Cu2NiTe4 [#74] by HSE06 → max. abs. magnetic moment per Ni atom (within atomic spheres) 0.94 μ_B